Calculated properties

crystal  space group  system  theory  remark  result
WPd12  Im-3, no. 204  neutral interstitial C, 26-atom cell, W-rich  AM05  doubtful: it includes the strain energy of another functional's geometry  formation energy 0.59 eV
Ca5Sn2Sb  I4/mcm, no. 140  -  r²SCAN  -  density of states within about 0.4 eV of the Fermi level 0.286 states/eV per atom
LaAg2Al2  P4/nmm, no. 129  (100) surface plane, 13.2 Å film  r²SCAN  -  work function 3.80 eV
InAl4P2As3  Cm, no. 8  (010) surface plane, 6.0 Å film  HSE  -  computed band gap 1.09 eV
WPt2  C2/m, no. 12  -  LDA (VWN)  -  density of states within about 0.4 eV of the Fermi level 0.523 states/eV per atom
Sr2SnGe2  P4/mbm, no. 127  neutral Sn vacancy, 30-atom cell, from the pure elements  SOGGA  doubtful: it includes the strain energy of another functional's geometry  formation energy 1.75 eV
CsCuCoS2  I-4m2, no. 119  (100) surface plane, 5.7 Å film  r²SCAN  doubtful  magnetic moment 0.42 μB/atom
rhombohedral double perovskite Ba2BiTaO6  -  Lu atom occupying a Ta lattice site, 1 in 4  HSE  doubtful  net spin moment of the cell 0.250 μB; largest spin moment on one atom 0.027 μB
Hf4N5  I4/m  -  MACE-MPA-0 (machine-learned potential)  -  elastic constant C44 138.4 GPa; highest zone-centre vibration of the computed cell 536.9 cm⁻¹; Poisson's ratio (Hill average) 0.244; longitudinal speed of sound in a polycrystal 5.647 km/s; transverse speed of sound in a polycrystal 3.287 km/s; elastic Debye temperature 465.9 K
Al6PAs5  Cm, no. 8  Zn atom occupying an Al lattice site (site 3 of 4), 1 in 18  GGA-PBEsol  -  substitution energy 1.30 eV
Zr2CrN3  Immm, no. 71  (010) surface plane, 9.0 Å film  DFT-LDA  -  magnetic moment 0.43 μB/atom
NbCrN  P4/nmm, no. 129  (110) surface plane, 6.4 Å film  r²SCAN  -  surface energy 2.33 J/m2
HfIrCoIn  F-43m, no. 216  (110) surface plane, 4.5 Å film  DFT-LDA  doubtful  density of states within about 0.2 eV of the Fermi level 0.540 states/eV per atom
CsRb3Ag2PAs  Pm, no. 6  -  GGA-PBEsol  -  hole mass (harmonic mean over directions) 1.568 m_e; energy of mixing from Cs4Ag2PAs and Rb4Ag2PAs in the Amm2 structure 4.710 meV/atom
MoSi2-type Ti2Pd  -  Y atom occupying a Pd lattice site, 1 in 9  GGA-PBEsol  -  substitution energy 2.81 eV
LaPd5P  P4/mmm  As substituting for P, 1 in 4  r²SCAN+rVV10  -  density of states within about 0.4 eV of the Fermi level 0.357 states/eV per atom